Computed values

Formula, Symmetry, System, Method, Magnetic moment [μ_B/atom]
V₂WNbO₈, "P2/m, #10", -1% uniaxial strain parallel to [100], revPBE, 0.35